{"compound": "BiRh36Ni23La12", "space_group": "P-6m2", "method": "r²SCAN", "net magnetic moment μ [μB/atom]": 0.0}
{"compound": "Pd20Te7", "space_group": "R-3", "system": "(01-12)-oriented surface", "method": "r²SCAN+rVV10", "surface energy γ [J/m2]": 1.1}
{"compound": "GdTlK2I6", "space_group": "P2_1/c", "method": "HSE06", "calculated smallest direct band-gap energy Eg,dir [eV]": 3.67, "calculated electronic band gap Eg with SOC included [eV]": 3.28}
{"compound": "SnAuZnCuSe4", "space_group": "I-4", "method": "r²SCAN+rVV10", "net magnetic moment μ [μB/atom]": 0.0}
{"compound": "Al6Mo", "space_group": "Cmcm", "method": "r²SCAN", "current spin polarisation (positive for majority spin) [%]": 0.00, "ωp,min over all directions [eV]": 3.00, "largest plasma energy ħω_p along any direction [eV]": 3.71, "bulk resistivity times mean free path, ρ0λ [10⁻¹⁶ Ω m²]": 21.7, "best-axis resistivity scaling figure of merit ρ0 × λ [10⁻¹⁶ Ω m²]": 16.5, "ρλ figure of merit along the least favorable axis [10⁻¹⁶ Ω m²]": 28.8}
{"compound": "Sb4SiSe8", "space_group": "F-43m", "system": "(111)-oriented surface", "method": "r²SCAN+rVV10", "surface energy γ [J/m2]": 0.3}
{"compound": "HfZnAl", "space_group": "Imma", "method": "GGA-PBEsol", "B0 [GPa]": 126}
{"compound": "Bi11Sr8AsO38", "space_group": "P2", "method": "r²SCANh", "heat of formation [eV atom⁻¹]": -1.6}